cubic PbZrO3 (No. 221) was studied in LAK (remark: doubtful), where its directionally averaged hole effective mass (harmonic mean) equals 1.605 mₑ.
rhombohedral SrMgOS (No. 160) was studied in GGA-PBE, where its directionally averaged hole effective mass (harmonic mean) equals 0.638 mₑ.
Within GGA-PBEsol, orthorhombic Cu2AlGaO4 (No. 44) ((001)-plane biaxial strain: +0.5%) (remark: doubtful) is found to have a directionally averaged hole effective mass (harmonic mean) of 5.716 mₑ.
rhombohedral YIn3O6 (No. 146) was studied in DFT-LDA (remark: doubtful), where its directionally averaged hole effective mass (harmonic mean) equals 3.019 mₑ.
alpha-quartz SiO2 (No. 154) (under an applied pressure of 4 GPa) was studied in optB88-vdW (remark: doubtful), where its directionally averaged hole effective mass (harmonic mean) equals 3.304 mₑ.
rhombohedral BiAlO3 (No. 155) was studied in r2SCAN meta-GGA, where its directionally averaged hole effective mass (harmonic mean) equals 0.933 mₑ.
Pb2HfTiO6 (P4mm) (-2% biaxial strain in the (001) plane) was studied in GGA-PBEsol, where its directionally averaged hole effective mass (harmonic mean) equals 0.485 mₑ, its E_strained − E_unstrained equals 7.489 meV/atom and its ⟨σ_∥⟩ (tension positive) equals -4.123 GPa.
monoclinic InSc3O6 (No. 8) was studied in vdW-DF2, where its directionally averaged hole effective mass (harmonic mean) equals 2.646 mₑ.
rhombohedral ScY2AlO6 (No. 146) was studied in GGA-PBEsol (remark: doubtful), where its directionally averaged hole effective mass (harmonic mean) equals 1.832 mₑ.
Within PBE+D3(BJ), WMo3S6Se2 (Cm) (+1.5% biaxial strain in the (100) plane) is found to have a directionally averaged hole effective mass (harmonic mean) of 0.702 mₑ, an E_strained − E_unstrained of 6.246 meV/atom and a ⟨σ_∥⟩ (tension positive) of 3.817 GPa.
monoclinic Sc5InN6 (No. 10) was studied in r2SCAN meta-GGA, where its directionally averaged hole effective mass (harmonic mean) equals 0.477 mₑ, its Hill-averaged shear modulus G_H equals 149.2 GPa and its Hill-averaged Young's modulus equals 361.4 GPa.
Within vdW-DF-cx, h-BN (P63/mmc) (remark: doubtful) is found to have a directionally averaged hole effective mass (harmonic mean) of 0.909 mₑ.
Within r²SCAN+D3(BJ)-ATM, LaNbO4 (P-4m2) is found to have a directionally averaged hole effective mass (harmonic mean) of 5.777 mₑ.
monoclinic InGaAl2O6 (No. 8) was studied in PBEsol+D3(BJ), where its directionally averaged hole effective mass (harmonic mean) equals 3.200 mₑ.
LiNbO3-type MgTiO3 (R3c) was studied in GGA-PBEsol, where its directionally averaged hole effective mass (harmonic mean) equals 1.810 mₑ.
trigonal Ga2AlP3 (No. 156) was studied in GGA-PBEsol, where its directionally averaged hole effective mass (harmonic mean) equals 0.242 mₑ.
TaNb3N4 (C2) (+0.75% shear strain between [100] and [001]) was studied in rVV10 (remark: doubtful: the k-points may have missed a band edge, or a crossing of bands), where its directionally averaged hole effective mass (harmonic mean) equals 0.828 mₑ.
21R-SiC (No. 160) ((0001)-plane biaxial strain: -1%) was studied in GFN1-xTB (tight binding), where its directionally averaged hole effective mass (harmonic mean) equals 1.014 mₑ, its E_strained − E_unstrained equals 3.533 meV/atom and its ⟨σ_∥⟩ (tension positive) equals -5.092 GPa. When unstrained SiC (phase not stated) is measured, the hole mass is 1 m_e (mean value).
Ag2TaNbO6 (C2) was studied in GGA-PBE, where its directionally averaged hole effective mass (harmonic mean) equals 1.424 mₑ.
tetragonal SrCaTi2O6 (No. 121) ((001)-plane biaxial strain: -1.2%) was studied in BLYP (remark: doubtful), where its directionally averaged hole effective mass (harmonic mean) equals 1.273 mₑ.
A 2D slab of In3GaSe3S (biaxially strained in plane by -1.5%) was studied in GGA-PBEsol, where its directionally averaged hole effective mass (harmonic mean) equals 0.290 mₑ, its E_strained − E_unstrained equals 3.676 meV/atom and its average in-plane stress (tensile positive) equals -1.236 N/m.
Within GGA-PBEsol, trigonal YSc2In3N6 (No. 156) (under biaxial strain of +2% in the (0001) plane, other dimensions fixed) is found to have a directionally averaged hole effective mass (harmonic mean) of 0.634 mₑ and a ⟨σ_∥⟩ (tension positive) of 8.598 GPa.
Within GGA-PBEsol, rhombohedral Zn2GeHfO6 (No. 146) (remark: doubtful) is found to have a directionally averaged hole effective mass (harmonic mean) of 1.338 mₑ.
HfGeO4 (I41/a) was studied in optB88-vdW (remark: doubtful), where its directionally averaged hole effective mass (harmonic mean) equals 2.040 mₑ.